Relaxed structures from a DFT study of these cases:
- a 2-atom Pd cluster on bare GaAs(110)
- a single Pd adatom on bare GaAs(110)
- a 3-atom Pd cluster on bare GaAs(110)
- a 4-atom Pd cluster on bare GaAs(110)
- a 5-atom Pd cluster on bare GaAs(110)
- a 6-atom Pd cluster on bare GaAs(110)

They can include metastable forms and reference structures, such as a clean host or a free molecule. Learned potentials proposed many of the starting structures, and made any amorphous part.

A slab (As30Ga30Pd4), relaxed in r2SCAN+rVV10 with the first 24 atoms held:
64
Lattice="11.9803 0 0 0 11.2952 0 0 0 27" pbc="T T F"
As 1.997 1.584 2
As 5.99 1.584 2
As 9.984 1.584 2
As 1.997 7.231 2
As 5.99 7.231 2
As 9.984 7.231 2
Ga 0 0.396 2.671
Ga 3.993 0.396 2.671
Ga 7.987 0.396 2.671
Ga 0 6.044 2.671
Ga 3.993 6.044 2.671
Ga 7.987 6.044 2.671
Ga 1.997 2.787 4.159
Ga 5.99 2.787 4.159
Ga 9.984 2.787 4.159
As 0 4.21 4.238
As 3.993 4.21 4.238
As 7.987 4.21 4.238
Ga 1.997 8.434 4.159
Ga 5.99 8.434 4.159
Ga 9.984 8.434 4.159
As 0 9.858 4.238
As 3.993 9.858 4.238
As 7.987 9.858 4.238
Ga -0.001 0.011 6.23
Ga 3.953 0.1 6.161
Ga 8.025 0.101 6.162
As 5.988 1.473 6.223
As 1.976 7.007 6.218
As 5.991 7.026 6.208
As 10.005 7.009 6.219
As 1.964 1.489 6.263
As 10.014 1.489 6.264
Ga 0 5.549 6.291
Ga 4.003 5.611 6.256
Ga 7.979 5.611 6.255
Ga 1.97 8.495 8.133
Ga 10.013 8.496 8.136
As 4.052 9.851 8.062
As 7.929 9.855 8.067
As 0.002 9.891 8.236
Ga 5.989 2.985 8.332
As 0 4.207 8.35
As 3.941 4.28 8.321
As 8.039 4.277 8.32
Ga 5.992 8.368 8.277
Ga 2.008 2.742 8.422
Ga 9.972 2.74 8.424
Pd 6.006 0.654 8.734
Ga 0.006 0.4 9.885
Ga 0.001 6.046 9.985
Ga 3.879 6.034 10.026
Ga 8.101 6.032 10.023
Pd 3.219 8.689 10.179
Pd 8.765 8.685 10.18
Ga 3.941 11.241 10.17
Ga 8.053 11.236 10.183
As 2.056 1.478 10.538
As 9.936 1.478 10.542
As 5.991 7.155 10.488
Pd 5.995 9.604 10.839
As 1.951 6.874 11.152
As 10.03 6.87 11.153
As 5.994 0.823 11.262

A slab (As30Ga30Pd4), relaxed in r2SCAN+rVV10 with the first 24 atoms held:
64
Lattice="11.9803 0 0 0 11.2952 0 0 0 27" pbc="T T F"
As 1.997 1.584 2
As 5.99 1.584 2
As 9.984 1.584 2
As 1.997 7.231 2
As 5.99 7.231 2
As 9.984 7.231 2
Ga 0 0.396 2.671
Ga 3.993 0.396 2.671
Ga 7.987 0.396 2.671
Ga 0 6.044 2.671
Ga 3.993 6.044 2.671
Ga 7.987 6.044 2.671
Ga 1.997 2.787 4.159
Ga 5.99 2.787 4.159
Ga 9.984 2.787 4.159
As 0 4.21 4.238
As 3.993 4.21 4.238
As 7.987 4.21 4.238
Ga 1.997 8.434 4.159
Ga 5.99 8.434 4.159
Ga 9.984 8.434 4.159
As 0 9.858 4.238
As 3.993 9.858 4.238
As 7.987 9.858 4.238
Ga 0.018 0.034 6.217
Ga 8.018 0.093 6.175
As 5.959 1.446 6.206
Ga 3.988 5.624 6.245
Ga 7.967 5.671 6.2
As 1.981 7.039 6.223
As 10.027 7.01 6.203
As 5.965 7.066 6.229
Ga 3.955 11.287 6.245
As 2.003 1.479 6.258
As 10.008 1.483 6.279
Ga 0.023 5.553 6.286
Ga 10.068 8.497 8.11
As 7.968 9.827 8.079
As 0.064 9.889 8.193
As 3.955 9.85 8.228
Ga 6.004 2.967 8.257
As 11.955 4.19 8.342
As 3.969 4.278 8.313
As 8.06 4.385 8.29
Ga 1.992 8.394 8.276
Ga 5.956 8.432 8.303
Ga 2.009 2.779 8.39
Ga 9.965 2.716 8.451
Pd 6.173 0.544 8.649
Ga 0.109 0.38 9.83
Pd 7.807 2.419 9.895
Ga 3.905 6.153 9.87
Ga 4.088 0.244 10.037
Ga 11.894 6.024 9.954
Ga 8.043 6.062 10.047
Pd 8.883 8.629 10.181
Ga 8.246 11.132 10.266
As 2.092 1.558 10.525
As 1.902 7.321 10.493
As 5.968 7.265 10.522
As 10.093 1.403 10.703
Pd 6.223 9.744 10.898
As 6.155 0.921 11.275
As 9.999 6.771 11.251

A slab (As30Ga30Pd4), relaxed in r2SCAN+rVV10 with the first 24 atoms held:
64
Lattice="11.9803 0 0 0 11.2952 0 0 0 27" pbc="T T F"
As 1.997 1.584 2
As 5.99 1.584 2
As 9.984 1.584 2
As 1.997 7.231 2
As 5.99 7.231 2
As 9.984 7.231 2
Ga 0 0.396 2.671
Ga 3.993 0.396 2.671
Ga 7.987 0.396 2.671
Ga 0 6.044 2.671
Ga 3.993 6.044 2.671
Ga 7.987 6.044 2.671
Ga 1.997 2.787 4.159
Ga 5.99 2.787 4.159
Ga 9.984 2.787 4.159
As 0 4.21 4.238
As 3.993 4.21 4.238
As 7.987 4.21 4.238
Ga 1.997 8.434 4.159
Ga 5.99 8.434 4.159
Ga 9.984 8.434 4.159
As 0 9.858 4.238
As 3.993 9.858 4.238
As 7.987 9.858 4.238
As 2.005 1.411 6.246
As 5.991 1.359 6.168
As 10.007 1.375 6.182
Ga 3.989 5.678 6.236
Ga 7.967 5.689 6.204
Ga 11.978 5.667 6.237
As 1.985 7.113 6.249
As 9.985 7.093 6.246
Ga 3.986 11.261 6.234
As 5.985 7.119 6.252
Ga 8.007 11.25 6.252
Ga 0.023 11.251 6.257
Ga 5.972 2.812 8.11
Ga 9.937 2.818 8.133
As 7.957 4.257 8.131
As 0.053 4.204 8.212
As 3.955 4.266 8.222
As 4.029 9.833 8.238
Ga 2.03 2.769 8.312
Ga 1.985 8.485 8.322
As 8.025 9.845 8.288
As 11.934 9.897 8.32
Ga 9.988 8.332 8.397
Ga 6.038 8.36 8.413
Ga 3.853 0.339 9.818
Ga 8.097 0.415 9.849
Ga 0.008 0.534 9.825
Ga 0.152 6.039 9.941
Pd 5.88 4.659 9.995
Ga 3.967 6.098 10.022
As 5.965 1.467 10.237
Pd 10.306 4.437 10.177
Ga 8.088 5.63 10.361
As 2.011 1.674 10.548
As 9.965 1.807 10.469
As 2.026 7.367 10.537
As 10.046 7.162 10.597
As 6.087 7.252 10.604
Pd 8.034 3.267 11.259
Pd 5.48 2.897 11.968

A slab (As30Ga30Pd4), relaxed in r2SCAN+rVV10 with the first 24 atoms held:
64
Lattice="11.9803 0 0 0 11.2952 0 0 0 27" pbc="T T F"
As 1.997 1.584 2
As 5.99 1.584 2
As 9.984 1.584 2
As 1.997 7.231 2
As 5.99 7.231 2
As 9.984 7.231 2
Ga 0 0.396 2.671
Ga 3.993 0.396 2.671
Ga 7.987 0.396 2.671
Ga 0 6.044 2.671
Ga 3.993 6.044 2.671
Ga 7.987 6.044 2.671
Ga 1.997 2.787 4.159
Ga 5.99 2.787 4.159
Ga 9.984 2.787 4.159
As 0 4.21 4.238
As 3.993 4.21 4.238
As 7.987 4.21 4.238
Ga 1.997 8.434 4.159
Ga 5.99 8.434 4.159
Ga 9.984 8.434 4.159
As 0 9.858 4.238
As 3.993 9.858 4.238
As 7.987 9.858 4.238
As 5.996 1.304 6.121
Ga 3.979 5.751 6.178
Ga 7.994 5.768 6.155
As 1.948 7.102 6.246
As 10.025 7.107 6.246
Ga 3.955 11.261 6.234
Ga 8.026 11.252 6.244
As 1.981 1.418 6.271
As 10.003 1.41 6.27
Ga 11.977 5.603 6.259
As 5.985 7.144 6.254
Ga 0.005 11.257 6.251
As 4.008 4.154 7.994
As 7.963 4.189 7.983
Ga 5.987 2.686 8.087
As 3.989 9.818 8.216
As 7.989 9.843 8.245
Ga 9.992 2.791 8.327
As 0.007 4.186 8.29
Ga 1.982 8.425 8.345
Ga 9.984 8.423 8.35
As 11.969 9.888 8.287
Ga 1.989 2.763 8.365
Ga 5.997 8.38 8.417
Pd 6.002 4.713 9.693
Ga 11.896 0.475 9.832
Ga 3.808 0.23 9.901
Ga 0.007 6.038 9.852
Ga 8.121 0.235 9.975
Ga 8.097 5.851 10.036
Ga 3.91 5.896 10.09
As 5.955 1.307 10.232
Pd 8.465 3.136 10.222
Pd 3.522 3.353 10.307
As 10.003 7.225 10.51
As 1.972 7.254 10.514
As 6.008 7.251 10.574
As 1.945 1.468 10.732
As 9.965 1.367 10.984
Pd 5.996 3.018 11.758

A slab (As30Ga30Pd4), relaxed in r2SCAN+rVV10 with the first 24 atoms held:
64
Lattice="11.9803 0 0 0 11.2952 0 0 0 27" pbc="T T F"
As 1.997 1.584 2
As 5.99 1.584 2
As 9.984 1.584 2
As 1.997 7.231 2
As 5.99 7.231 2
As 9.984 7.231 2
Ga 0 0.396 2.671
Ga 3.993 0.396 2.671
Ga 7.987 0.396 2.671
Ga 0 6.044 2.671
Ga 3.993 6.044 2.671
Ga 7.987 6.044 2.671
Ga 1.997 2.787 4.159
Ga 5.99 2.787 4.159
Ga 9.984 2.787 4.159
As 0 4.21 4.238
As 3.993 4.21 4.238
As 7.987 4.21 4.238
Ga 1.997 8.434 4.159
Ga 5.99 8.434 4.159
Ga 9.984 8.434 4.159
As 0 9.858 4.238
As 3.993 9.858 4.238
As 7.987 9.858 4.238
Ga 3.934 0.021 6.205
Ga 11.967 0.001 6.238
Ga 7.954 0.157 6.161
As 5.874 1.522 6.204
As 2.007 7.037 6.232
As 5.983 7.01 6.2
As 10.024 7.013 6.248
As 1.963 1.463 6.25
As 9.995 1.478 6.258
Ga 0.03 5.584 6.255
Ga 3.998 5.592 6.261
Ga 7.993 5.612 6.26
As 8.095 9.721 7.951
Ga 6.019 8.46 8.175
As 3.987 9.847 8.163
As 0.088 9.874 8.235
As 0.018 4.184 8.279
As 3.992 4.23 8.34
As 7.994 4.215 8.292
Ga 10.193 8.339 8.305
Ga 2.033 8.405 8.28
Pd 6.442 0.455 8.408
Ga 2.026 2.737 8.388
Ga 9.985 2.751 8.401
Ga 5.992 2.837 8.517
Ga 0.087 0.385 9.862
Ga 0.073 6.002 9.865
Ga 7.996 5.966 9.944
Ga 3.883 6.082 9.915
Ga 4.083 0.159 10.044
Ga 8.204 0.106 10.183
Pd 8.76 8.976 10.186
As 2.111 1.51 10.524
As 1.951 7.339 10.521
As 5.906 7.323 10.452
Pd 6.074 9.887 10.466
As 10.091 1.577 10.559
As 6.098 1.383 10.831
As 10.061 6.976 10.8
Pd 7.755 7.22 12.009

A slab (As30Ga30Pd4), relaxed in r2SCAN+rVV10 with the first 24 atoms held:
64
Lattice="11.9803 0 0 0 11.2952 0 0 0 27" pbc="T T F"
As 1.997 1.584 2
As 5.99 1.584 2
As 9.984 1.584 2
As 1.997 7.231 2
As 5.99 7.231 2
As 9.984 7.231 2
Ga 0 0.396 2.671
Ga 3.993 0.396 2.671
Ga 7.987 0.396 2.671
Ga 0 6.044 2.671
Ga 3.993 6.044 2.671
Ga 7.987 6.044 2.671
Ga 1.997 2.787 4.159
Ga 5.99 2.787 4.159
Ga 9.984 2.787 4.159
As 0 4.21 4.238
As 3.993 4.21 4.238
As 7.987 4.21 4.238
Ga 1.997 8.434 4.159
Ga 5.99 8.434 4.159
Ga 9.984 8.434 4.159
As 0 9.858 4.238
As 3.993 9.858 4.238
As 7.987 9.858 4.238
Ga 8.011 5.763 6.141
As 5.986 1.341 6.154
As 1.979 1.433 6.226
As 9.991 1.417 6.246
Ga 3.996 5.672 6.219
Ga 0.005 11.284 6.226
Ga 3.944 11.275 6.24
Ga 8.023 11.271 6.234
Ga 11.972 5.612 6.267
As 1.986 7.077 6.255
As 5.978 7.109 6.26
As 10.029 7.119 6.261
Ga 6.085 2.868 7.995
As 8.046 4.328 8.085
As 3.894 4.169 8.188
As 0.041 9.887 8.233
As 7.994 9.861 8.219
Ga 1.939 2.706 8.347
As 11.922 4.15 8.259
Ga 2.033 8.443 8.33
Ga 5.979 8.481 8.328
Ga 10.015 8.483 8.342
As 4.001 9.921 8.258
Ga 9.913 2.653 8.389
Pd 6.309 5.202 9.741
Pd 9.742 5.18 9.748
Ga 0.044 0.399 9.85
Pd 7.754 2.634 9.938
Ga 3.957 5.922 9.921
Ga 0.098 5.967 9.925
Ga 4.097 0.334 10.009
Ga 7.978 0.136 10.055
Pd 4.974 2.749 10.118
As 2.045 1.577 10.533
Ga 8.02 6.738 10.49
As 2.036 7.238 10.519
As 5.773 7.573 10.64
As 9.984 1.423 10.655
As 10.255 7.58 10.661
As 6.078 0.917 11.349

A slab (As30Ga30Pd4), relaxed in PBEsol with the first 24 atoms held:
64
Lattice="11.9803 0 0 0 11.2952 0 0 0 27" pbc="T T F"
As 1.997 1.584 2
As 5.99 1.584 2
As 9.984 1.584 2
As 1.997 7.231 2
As 5.99 7.231 2
As 9.984 7.231 2
Ga 0 0.396 2.671
Ga 3.993 0.396 2.671
Ga 7.987 0.396 2.671
Ga 0 6.044 2.671
Ga 3.993 6.044 2.671
Ga 7.987 6.044 2.671
Ga 1.997 2.787 4.159
Ga 5.99 2.787 4.159
Ga 9.984 2.787 4.159
As 0 4.21 4.238
As 3.993 4.21 4.238
As 7.987 4.21 4.238
Ga 1.997 8.434 4.159
Ga 5.99 8.434 4.159
Ga 9.984 8.434 4.159
As 0 9.858 4.238
As 3.993 9.858 4.238
As 7.987 9.858 4.238
Ga 0.005 0.024 6.227
Ga 4 0.07 6.232
Ga 7.993 0.062 6.231
Ga 3.976 5.599 6.228
Ga 7.999 5.619 6.234
Ga 11.979 5.615 6.239
As 1.988 7.031 6.178
As 5.976 6.977 6.156
As 9.998 7.047 6.237
As 1.983 1.473 6.271
As 6.002 1.486 6.269
As 10.001 1.486 6.282
As 7.955 9.686 8.012
As 4.066 9.801 8.122
As 3.99 4.193 8.235
Ga 5.979 8.26 8.224
Ga 2.013 8.395 8.194
As 11.963 9.886 8.205
As 0.048 4.331 8.325
As 7.979 4.264 8.282
Ga 10.052 8.363 8.316
Ga 1.991 2.77 8.4
Ga 6.003 2.776 8.401
Ga 10.022 2.894 8.35
Pd 6.251 10.763 9.53
Pd 2.006 10.522 9.733
Ga 4.008 5.987 9.855
Ga 8.006 6.075 9.919
Ga 0.078 6.218 9.933
Ga 11.883 0.411 9.965
Ga 8.223 0.584 10.314
Pd 8.827 9.489 10.262
Ga 4.09 0.414 10.374
As 5.951 7.264 10.545
As 2.162 7.428 10.501
As 1.986 1.694 10.631
As 10.165 1.918 10.631
Pd 4.221 9.151 10.573
As 6.082 1.836 10.691
As 9.968 7.28 10.662

A slab (As30Ga30Pd4), relaxed in rev-vdW-DF2 with the first 24 atoms held:
64
Lattice="11.9803 0 0 0 11.2952 0 0 0 27" pbc="T T F"
As 1.997 1.584 2
As 5.99 1.584 2
As 9.984 1.584 2
As 1.997 7.231 2
As 5.99 7.231 2
As 9.984 7.231 2
Ga 0 0.396 2.671
Ga 3.993 0.396 2.671
Ga 7.987 0.396 2.671
Ga 0 6.044 2.671
Ga 3.993 6.044 2.671
Ga 7.987 6.044 2.671
Ga 1.997 2.787 4.159
Ga 5.99 2.787 4.159
Ga 9.984 2.787 4.159
As 0 4.21 4.238
As 3.993 4.21 4.238
As 7.987 4.21 4.238
Ga 1.997 8.434 4.159
Ga 5.99 8.434 4.159
Ga 9.984 8.434 4.159
As 0 9.858 4.238
As 3.993 9.858 4.238
As 7.987 9.858 4.238
As 5.976 6.976 6.178
As 1.993 7.055 6.224
Ga 0.01 0.009 6.273
Ga 4.002 0.029 6.296
Ga 7.991 0.04 6.278
As 1.991 1.471 6.313
As 5.997 1.485 6.313
As 10.001 1.484 6.323
Ga 3.971 5.587 6.263
Ga 8.005 5.614 6.266
Ga 11.977 5.622 6.274
As 9.992 7.075 6.285
As 7.909 9.725 8.148
As 3.987 4.203 8.306
As 7.977 4.272 8.345
Ga 5.963 8.232 8.283
Ga 2.025 8.405 8.289
As 4.085 9.831 8.282
As 11.964 9.898 8.296
Ga 10.021 2.89 8.42
As 0.048 4.345 8.385
Ga 10.016 8.388 8.412
Ga 1.986 2.761 8.475
Ga 6.001 2.765 8.489
Pd 6.227 10.918 9.648
Pd 2.003 10.561 9.914
Ga 4.006 5.978 9.987
Ga 11.846 0.408 10.136
Ga 8.005 6.047 10.06
Ga 0.087 6.187 10.091
Pd 8.803 9.592 10.425
Ga 4.073 0.524 10.627
Ga 8.197 0.696 10.556
As 2.164 7.462 10.628
As 5.948 7.294 10.652
As 1.946 1.778 10.778
As 10.183 2.016 10.777
As 9.965 7.31 10.769
Pd 4.257 9.262 10.811
As 6.063 1.992 10.885

A slab (As30Ga30Pd4), relaxed in PBEsol with the first 24 atoms held:
64
Lattice="11.9803 0 0 0 11.2952 0 0 0 27" pbc="T T F"
As 1.997 1.584 2
As 5.99 1.584 2
As 9.984 1.584 2
As 1.997 7.231 2
As 5.99 7.231 2
As 9.984 7.231 2
Ga 0 0.396 2.671
Ga 3.993 0.396 2.671
Ga 7.987 0.396 2.671
Ga 0 6.044 2.671
Ga 3.993 6.044 2.671
Ga 7.987 6.044 2.671
Ga 1.997 2.787 4.159
Ga 5.99 2.787 4.159
Ga 9.984 2.787 4.159
As 0 4.21 4.238
As 3.993 4.21 4.238
As 7.987 4.21 4.238
Ga 1.997 8.434 4.159
Ga 5.99 8.434 4.159
Ga 9.984 8.434 4.159
As 0 9.858 4.238
As 3.993 9.858 4.238
As 7.987 9.858 4.238
As 5.987 1.357 6.166
As 10.004 1.351 6.161
Ga 3.992 5.69 6.234
Ga 7.972 5.681 6.224
Ga 11.976 5.681 6.233
Ga 3.979 11.263 6.238
As 2.001 1.418 6.254
As 1.984 7.122 6.253
As 5.992 7.128 6.266
As 9.979 7.109 6.261
Ga 0.029 11.244 6.262
Ga 7.997 11.24 6.26
Ga 5.987 2.788 8.125
Ga 9.938 2.769 8.118
As 0.048 4.198 8.19
As 3.965 4.258 8.211
As 7.971 4.252 8.175
As 4.034 9.836 8.25
Ga 2.032 2.764 8.33
Ga 1.982 8.487 8.335
As 8.031 9.873 8.323
As 11.933 9.906 8.337
Ga 9.984 8.337 8.428
Ga 6.049 8.368 8.437
Ga 3.853 0.358 9.819
Ga 8.146 0.506 9.839
Ga 0.036 0.57 9.82
Pd 5.904 4.689 9.943
Ga 0.165 6.016 9.938
Pd 10.233 4.507 10.045
Ga 3.941 6.077 9.999
As 5.973 1.482 10.271
As 10.017 1.885 10.507
Ga 8.065 5.686 10.453
As 2.031 1.707 10.584
As 10.064 7.17 10.634
As 6.047 7.254 10.632
As 2.019 7.367 10.554
Pd 8.027 3.252 11.168
Pd 5.494 2.969 11.942

A slab (As30Ga30Pd4), relaxed in rev-vdW-DF2 with the first 24 atoms held:
64
Lattice="11.9803 0 0 0 11.2952 0 0 0 27" pbc="T T F"
As 1.997 1.584 2
As 5.99 1.584 2
As 9.984 1.584 2
As 1.997 7.231 2
As 5.99 7.231 2
As 9.984 7.231 2
Ga 0 0.396 2.671
Ga 3.993 0.396 2.671
Ga 7.987 0.396 2.671
Ga 0 6.044 2.671
Ga 3.993 6.044 2.671
Ga 7.987 6.044 2.671
Ga 1.997 2.787 4.159
Ga 5.99 2.787 4.159
Ga 9.984 2.787 4.159
As 0 4.21 4.238
As 3.993 4.21 4.238
As 7.987 4.21 4.238
Ga 1.997 8.434 4.159
Ga 5.99 8.434 4.159
Ga 9.984 8.434 4.159
As 0 9.858 4.238
As 3.993 9.858 4.238
As 7.987 9.858 4.238
As 5.99 1.375 6.214
As 10.003 1.386 6.222
As 2 1.428 6.294
Ga 3.99 5.665 6.282
Ga 7.965 5.667 6.258
Ga 11.972 5.655 6.282
As 1.982 7.117 6.292
As 5.984 7.128 6.297
As 9.978 7.105 6.293
Ga 0.019 11.246 6.295
Ga 8.004 11.241 6.293
Ga 3.983 11.259 6.272
Ga 5.98 2.803 8.21
Ga 9.931 2.793 8.237
As 0.047 4.212 8.308
As 3.96 4.277 8.319
As 7.96 4.278 8.254
As 4.043 9.838 8.306
Ga 2.032 2.752 8.415
Ga 1.987 8.481 8.402
As 8.028 9.845 8.363
As 11.929 9.903 8.389
Ga 6.046 8.334 8.512
Ga 9.991 8.307 8.499
Ga 0.031 0.535 9.947
Ga 3.849 0.323 9.952
Ga 8.126 0.403 9.988
Ga 0.173 6.046 10.083
Pd 5.872 4.655 10.168
Ga 3.948 6.111 10.167
Pd 10.316 4.441 10.331
As 5.975 1.478 10.382
Ga 8.092 5.643 10.534
As 9.984 1.836 10.636
As 2.025 1.707 10.711
As 2.022 7.435 10.687
As 10.051 7.196 10.761
As 6.083 7.278 10.757
Pd 8.042 3.269 11.439
Pd 5.484 2.878 12.163

A slab (As30Ga30Pd5), relaxed in r2SCAN+rVV10 with the first 24 atoms held:
65
Lattice="11.9803 0 0 0 11.2952 0 0 0 27" pbc="T T F"
As 1.997 1.584 2
As 5.99 1.584 2
As 9.984 1.584 2
As 1.997 7.231 2
As 5.99 7.231 2
As 9.984 7.231 2
Ga 0 0.396 2.671
Ga 3.993 0.396 2.671
Ga 7.987 0.396 2.671
Ga 0 6.044 2.671
Ga 3.993 6.044 2.671
Ga 7.987 6.044 2.671
Ga 1.997 2.787 4.159
Ga 5.99 2.787 4.159
Ga 9.984 2.787 4.159
As 0 4.21 4.238
As 3.993 4.21 4.238
As 7.987 4.21 4.238
Ga 1.997 8.434 4.159
Ga 5.99 8.434 4.159
Ga 9.984 8.434 4.159
As 0 9.858 4.238
As 3.993 9.858 4.238
As 7.987 9.858 4.238
Ga 3.998 5.861 6.034
As 1.982 1.355 6.213
As 6.007 1.361 6.23
As 9.989 1.37 6.23
Ga 8.011 5.662 6.235
Ga 11.946 5.692 6.205
As 6.048 7.137 6.245
As 1.953 7.146 6.256
As 9.974 7.145 6.271
Ga 4.003 11.23 6.292
Ga 8.001 11.218 6.284
Ga 11.969 11.205 6.293
As 3.998 4.385 7.915
Ga 5.968 2.884 8.128
Ga 1.97 3.047 8.105
As 8.042 4.201 8.205
As 11.874 4.267 8.162
Ga 9.987 2.729 8.269
As 4.009 9.766 8.325
Ga 9.993 8.44 8.429
As 0.039 9.884 8.399
As 7.958 9.855 8.355
Ga 1.973 8.296 8.48
Ga 6.02 8.278 8.454
Pd 2.15 0.688 8.81
Pd 4.013 2.678 9.765
Ga 8.018 0.47 9.876
Ga 11.969 0.53 10.019
Ga 3.978 5.644 10.035
Ga 8.072 5.934 9.988
Ga 11.93 5.857 10.028
Ga 4.306 0.142 10.064
Pd 6.174 4.336 10.295
As 9.966 1.73 10.512
Pd 1.843 4.271 10.49
As 2.022 7.044 10.636
As 5.971 7.049 10.626
As 10.01 7.2 10.579
As 6.17 1.705 10.861
As 1.785 1.829 11.174
Pd 3.963 1.255 12.1

A slab (As30Ga30Pd5), relaxed in r2SCAN+rVV10 with the first 24 atoms held:
65
Lattice="11.9803 0 0 0 11.2952 0 0 0 27" pbc="T T F"
As 1.997 1.584 2
As 5.99 1.584 2
As 9.984 1.584 2
As 1.997 7.231 2
As 5.99 7.231 2
As 9.984 7.231 2
Ga 0 0.396 2.671
Ga 3.993 0.396 2.671
Ga 7.987 0.396 2.671
Ga 0 6.044 2.671
Ga 3.993 6.044 2.671
Ga 7.987 6.044 2.671
Ga 1.997 2.787 4.159
Ga 5.99 2.787 4.159
Ga 9.984 2.787 4.159
As 0 4.21 4.238
As 3.993 4.21 4.238
As 7.987 4.21 4.238
Ga 1.997 8.434 4.159
Ga 5.99 8.434 4.159
Ga 9.984 8.434 4.159
As 0 9.858 4.238
As 3.993 9.858 4.238
As 7.987 9.858 4.238
As 1.989 1.358 6.181
As 6.02 1.375 6.197
As 9.966 1.416 6.214
Ga 7.971 5.675 6.229
Ga 11.963 5.705 6.186
As 9.967 7.115 6.247
Ga 4.008 11.271 6.236
Ga 11.952 11.279 6.224
Ga 4.002 5.664 6.275
As 2.004 7.111 6.278
As 5.99 7.123 6.283
Ga 8.006 11.246 6.252
As 11.976 4.233 8.107
Ga 1.954 2.743 8.18
Ga 6.018 2.729 8.229
Ga 9.978 2.829 8.228
As 3.994 4.109 8.165
As 7.971 4.245 8.21
As 4.051 9.922 8.295
As 8.038 9.913 8.325
As 11.944 9.908 8.265
Ga 6.026 8.439 8.409
Ga 9.988 8.375 8.391
Ga 2.001 8.61 8.403
Pd 1.857 6.235 8.847
Ga 0.029 0.465 9.82
Ga 4.138 0.488 9.849
Ga 8.06 0.494 9.908
Pd 5.704 4.966 9.85
Ga 7.985 6.015 9.953
Ga 11.739 5.506 10.237
Pd 2.667 4.118 10.335
As 2.061 1.614 10.482
As 6.08 1.749 10.52
As 10.117 1.778 10.476
As 9.991 7.16 10.539
Ga 3.848 6.38 10.553
As 6.101 7.426 10.662
As 1.917 7.718 10.982
Pd 0.145 3.26 11.212
Pd 1.34 5.682 12.053

A slab (As30Ga30Pd5), relaxed in r2SCAN+rVV10 with the first 24 atoms held:
65
Lattice="11.9803 0 0 0 11.2952 0 0 0 27" pbc="T T F"
As 1.997 1.584 2
As 5.99 1.584 2
As 9.984 1.584 2
As 1.997 7.231 2
As 5.99 7.231 2
As 9.984 7.231 2
Ga 0 0.396 2.671
Ga 3.993 0.396 2.671
Ga 7.987 0.396 2.671
Ga 0 6.044 2.671
Ga 3.993 6.044 2.671
Ga 7.987 6.044 2.671
Ga 1.997 2.787 4.159
Ga 5.99 2.787 4.159
Ga 9.984 2.787 4.159
As 0 4.21 4.238
As 3.993 4.21 4.238
As 7.987 4.21 4.238
Ga 1.997 8.434 4.159
Ga 5.99 8.434 4.159
Ga 9.984 8.434 4.159
As 0 9.858 4.238
As 3.993 9.858 4.238
As 7.987 9.858 4.238
As 1.994 1.405 6.237
As 5.988 1.354 6.186
As 9.999 1.393 6.192
Ga 0.006 5.682 6.23
Ga 7.976 5.71 6.171
As 9.986 7.105 6.248
Ga 3.981 11.263 6.235
Ga 8.01 11.259 6.247
Ga 3.999 5.666 6.271
As 2 7.117 6.261
As 5.976 7.136 6.271
Ga 0.008 11.252 6.259
As 7.928 4.241 8.072
Ga 5.963 2.78 8.154
Ga 9.959 2.852 8.151
As 0.051 4.21 8.202
Ga 2.011 2.76 8.298
As 3.954 4.223 8.275
As 3.984 9.905 8.292
As 8.078 9.901 8.313
As 11.939 9.877 8.312
Ga 10 8.299 8.423
Ga 1.988 8.455 8.362
Ga 6.033 8.597 8.44
Pd 6.355 6.238 8.83
Ga 0.028 0.486 9.834
Ga 3.903 0.462 9.843
Ga 7.994 0.506 9.822
Ga 0.145 6.023 9.915
Ga 4.047 6.122 10.168
Pd 10.391 4.287 10.323
Pd 5.459 4.088 10.36
Ga 8.19 5.472 10.363
As 5.969 1.599 10.478
As 1.972 1.705 10.546
As 9.963 1.745 10.454
As 2.008 7.328 10.54
As 10.038 7.093 10.6
As 5.858 7.557 10.978
Pd 7.943 3.191 11.281
Pd 6.625 5.657 12.156

A slab (As30Ga30Pd5), relaxed in r2SCAN+rVV10 with the first 24 atoms held:
65
Lattice="11.9803 0 0 0 11.2952 0 0 0 27" pbc="T T F"
As 1.997 1.584 2
As 5.99 1.584 2
As 9.984 1.584 2
As 1.997 7.231 2
As 5.99 7.231 2
As 9.984 7.231 2
Ga 0 0.396 2.671
Ga 3.993 0.396 2.671
Ga 7.987 0.396 2.671
Ga 0 6.044 2.671
Ga 3.993 6.044 2.671
Ga 7.987 6.044 2.671
Ga 1.997 2.787 4.159
Ga 5.99 2.787 4.159
Ga 9.984 2.787 4.159
As 0 4.21 4.238
As 3.993 4.21 4.238
As 7.987 4.21 4.238
Ga 1.997 8.434 4.159
Ga 5.99 8.434 4.159
Ga 9.984 8.434 4.159
As 0 9.858 4.238
As 3.993 9.858 4.238
As 7.987 9.858 4.238
Ga 4.012 0.026 6.23
Ga 0.017 0.057 6.187
As 2.014 1.467 6.247
Ga 0.033 5.629 6.224
Ga 3.976 5.6 6.25
Ga 7.974 5.623 6.233
As 5.963 7.024 6.198
As 9.996 7.002 6.178
As 2.017 7.066 6.214
Ga 7.984 0.015 6.273
As 5.994 1.472 6.279
As 9.979 1.465 6.279
As 0.018 9.877 8.107
Ga 5.979 8.376 8.233
Ga 10.043 8.38 8.178
Ga 2.02 8.479 8.229
As 8.005 9.751 8.158
As 4.026 9.894 8.213
As 0.042 4.264 8.267
As 3.95 4.259 8.316
As 7.939 4.27 8.288
Ga 1.996 2.729 8.388
Ga 5.963 2.789 8.402
Ga 9.99 2.958 8.409
Pd 10.18 0.58 8.848
Ga 7.855 6.126 9.845
Ga 11.965 6.12 9.82
Pd 6.31 10.633 9.825
Ga 4.019 0.378 9.947
Ga 3.939 6.13 9.899
Ga 0.282 11.139 10.247
Pd 9.343 9.76 10.324
Ga 8.168 0.735 10.535
As 2.012 1.517 10.538
As 9.926 7.258 10.483
As 1.887 7.42 10.472
As 5.914 7.384 10.52
As 5.908 1.781 10.657
As 10.084 2.092 10.968
Pd 11.854 8.901 11.21
Pd 10.655 0.052 12.037
